Computed values

Within GW (G0W0 from r2SCAN), AuCl$_3$ (P2$_1$/c) (-0.5% (001) biaxial strain) is found to have a calculated smallest direct gap of 3.682 eV.

Within AM05, hexagonal LiO (P6$_3$/mmc) is found to have an electron effective mass of 0.89 electron masses.

Within BEEF-vdW, α-CO is found to have a calculated smallest direct gap of 6.103 eV.

AgCa$_2$Pd$_3$Sn$_4$ (P-4m2) was studied in r2SCAN, where its density equals 7.158 g/cm³, its mean distance to the nearest neighbour equals 2.810 Å, its lattice constant a equals 4.541 Å, its lattice constant c equals 11.05 Å and its mean distance from the Sn site to its first shell of neighbours equals 2.689 Å.